V_O near the SiO$_2$/GaN(1$\bar{1}$00) interface, interface 2, depth 1.4 Å into a-SiO$_2$, 2 silicon neighbors by HSE06 hybrid DFT (remark: one site in one model; shallow levels aren't counted) → stable charge state at the VBM of GaN 2 e, charge state with the lowest formation energy for E$_F$ at the CBM of GaN 0.00 e